TiNi4Cu (F-43m) was studied in DFT-r2SCAN, where its energy of formation equals -0.23 eV per atom. ilmenite-type MnNaCl3 was studied in r2SCAN+U, where its field gradient Vzz (Na) equals 0.029 ×10²¹ V/m², its field gradient's asymmetry (Na) equals 0.00, its quadrupole coupling size (Na) equals 0.074 MHz, its highest NQR line (Na) equals 0.037 MHz, its field gradient Vzz (Mn) equals 0.28 ×10²¹ V/m² and its field gradient's asymmetry (Mn) equals 0.00. GaCa3P (Pnma, orthorhombic) was studied in r2SCAN+rVV10, where its plasma frequency equals 2.70 eV, its rms Fermi velocity equals 5.01 ×10⁵ m/s, its resistivity times mean free path equals 36.3 ×10⁻¹⁶ Ω m², its lowest plasma frequency equals 0.58 eV, its highest plasma frequency equals 3.77 eV and its resistivity times mean free path along best axis equals 22.2 ×10⁻¹⁶ Ω m². Ti4BaO9 (Pmmn, orthorhombic) was studied in DFT-r2SCAN, where its electron density of states mass equals 2.9 m_e, its effective density of conduction states at 300 K equals 1.2e+20 per cm³, its distance to the next conduction band equals 0.00 eV, its hole mass equals 5.9 m_e, its hole density of states mass equals 8.6 m_e and its effective density of valence states at 300 K equals 6.3e+20 per cm³. Within DFT-r2SCAN, In2MgO4 (P4_122, tetragonal) is found to have a mean electron mass of 0.26 electron masses. SrNiGeSi2 (I4mm) was studied in DFT-r2SCAN, where its elastic constant (C11) equals 155 GPa, its elastic constant (C12) equals 57.7 GPa, its elastic constant (C13) equals 56.6 GPa, its elastic constant (C33) equals 162 GPa, its elastic constant (C44) equals 65.0 GPa and its elastic constant (C66) equals 55.7 GPa. PaCl4 (I4_1/amd, tetragonal) was studied in r2SCAN+rVV10, where its shear modulus equals 21.4 GPa, its Young's modulus equals 54.7 GPa, its Poisson ratio equals 0.28, its density equals 4.71 g/cm³, its hydrostatic bulk modulus equals 36.8 GPa and its universal anisotropy index equals 1.6. Experiment gives it a density of 4.72 g/cm³ (298 K). GaZr6Te2 (P-62m, hexagonal) was studied in DFT-r2SCAN, where its shear modulus equals 48.2 GPa, its Young's modulus equals 127 GPa, its Poisson ratio equals 0.32, its density equals 7.35 g/cm³, its hydrostatic bulk modulus equals 117 GPa and its universal anisotropy index equals 0.28. Within DFT-HSE06, Ag2PdBa5O (Cmc2_1, orthorhombic) is found to have a computed band gap of 0.00 eV. Within DFT-r2SCAN, GaPtScGe (Amm2, orthorhombic) is found to have an energy of formation of -0.84 eV per atom. Within r2SCAN+rVV10, RaLi3Sb2 (C2/m, monoclinic) is found to have an electrons per atom (filled shells, Sb 5s) of 1.7, a band centre from the valence band top (filled shells, Sb 5s) of -8.58 eV, an electrons per atom (filled shells, Sb 5p) of 4.6 and a band centre from the valence band top (filled shells, Sb 5p) of -1.76 eV. Within r2SCAN+U, NiRbSbF6 (P3, trigonal) is found to have a site moments (Ni) of 1.73 μB. CoFeY2Ge2C (Cm, monoclinic) was studied in DFT-r2SCAN, where its volume equals 16.3 Å³ per atom. Within r2SCAN+U+rVV10, WCoTeO6 (P2_12_12, orthorhombic) is found to have an electrons per atom (filled shells, Co 3d) of 7.2, a band centre from the valence band top (filled shells, Co 3d) of -2.42 eV, an electrons per atom (filled shells, W 5d) of 3.1, a band centre from the valence band top (filled shells, W 5d) of -4.43 eV, an electrons per atom (filled shells, Te 5s) of 1.4 and a band centre from the valence band top (filled shells, Te 5s) of -8.11 eV. Mn4Cr3V (Pmmm, orthorhombic) was studied in DFT-r2SCAN, where its volume equals 13.9 Å³ per atom. Within r2SCAN+U, RuMnCaO6 (P312, trigonal) is found to have a mean Bader charge (Ca) of 1.67 e, a mean Bader charge (Mn) of 2.02 e, a mean Bader charge (Ru) of 2.25 e and a mean Bader charge (O) of -0.99 e. Within DFT-HSE06, VAlNd2O6 (P2_1/c, monoclinic) (remark: 4f levels left out) is found to have a computed least direct gap of 2.96 eV. Within DFT-r2SCAN, Ga4AuRh (Imma, orthorhombic) is found to have a wavelength (dip in reflectance) of 490 nm and a reflectance (dip in reflectance) of 46 %. MnMg2NaBr8 (P2/m, monoclinic) was studied in r2SCAN+U+rVV10, where its net moment equals 0.00 μB per atom. Within r2SCAN+U+rVV10 shifted to the HSE06 gap, VTl2CsCl6 (R-3, rhombohedral) is found to have a refractive index at long wavelengths of 1.83, an electronic permittivity of 3.35, a refractive index at 589 nm of 1.87, a birefringence at long wavelengths of 0.018, a birefringence at 589 nm of 0.026 and a Abbe number of 24. TlZnSbF6 (P3) was studied in r2SCAN + SOC, where its valence spin splitting equals 5 meV and its conduction spin splitting equals 130 meV. Cr2Fe21B6 (Fm-3m) was studied in r2SCAN + SOC, where its orbital moments (spins along a, Cr) equals -0.026 μB. Recoil-free γ-ray resonance absorption by osmium-189 in OsCdCa2O6 (R3, rhombohedral) was studied in DFT-r2SCAN, where its isomer shift against a source of ¹⁸⁹Ir (Os) equals -0.90 mm/s. Within DFT-r2SCAN, NdIrGe2 (Immm) is found to have an energy of formation of -0.87 eV per atom. Within DFT-r2SCAN, CaPrO4B (Pnma, orthorhombic) is found to have a nearest neighbours (B–O) of 1.38 Å, a nearest neighbours (Ca–O) of 2.20 Å and a nearest neighbours (Pr–O) of 2.30 Å. Sc8Ge3Se4S (R-3m, rhombohedral) was studied in DFT-r2SCAN, where its reflectance (450 nm) equals 36 %, its reflectance (550 nm) equals 39 %, its reflectance (633 nm) equals 41 % and its reflectance (650 nm) equals 41 %. KNa2SbBr6 (R3) was studied in r2SCAN + SOC, where its valence spin splitting equals 57 meV, its conduction split off energy equals 0.48 eV and its conduction spin splitting equals 82 meV. Ac2NCl3 (Ibam, orthorhombic) was studied in r2SCAN+rVV10, where its elastic constant (C11) equals 51.0 GPa, its elastic constant (C12) equals 26.7 GPa, its elastic constant (C13) equals 19.5 GPa, its elastic constant (C22) equals 78.1 GPa, its elastic constant (C23) equals 31.2 GPa and its elastic constant (C33) equals 100 GPa. Within DFT-r2SCAN, Rb2NaRuF6 (Fm-3m) is found to have an electron density of states mass of 36 m_e, an effective density of conduction states at 300 K of 5.5e+21 per cm³, a distance to the next conduction band of its spin of 1.46 eV, a hole mass of 18 m_e, a hole density of states mass of 13 m_e and an effective density of valence states at 300 K of 1.2e+21 per cm³. Within DFT-r2SCAN, GaNi9Cr2 (P4/mmm, tetragonal) is found to have a field gradient Vzz (Cr) of 0.48 ×10²¹ V/m², a field gradient's asymmetry (Cr) of 0.00, a quadrupole coupling size (Cr) of 1.75 MHz, a highest NQR line (Cr) of 0.875 MHz, a field gradient Vzz (Ga) of 0.07 ×10²¹ V/m² and a field gradient's asymmetry (Ga) of 0.00. Pt4U3 (R-3, rhombohedral) was studied in DFT-r2SCAN, where its mean Bader basin volume (U) equals 19.4 Å³ and its mean Bader basin volume (Pt) equals 22.6 Å³. Ni2SiP (P2_1/c, monoclinic) was studied in DFT-r2SCAN, where its permittivity at 633 nm (ε1) equals -0.18 and its permittivity at 633 nm (ε2) equals 14.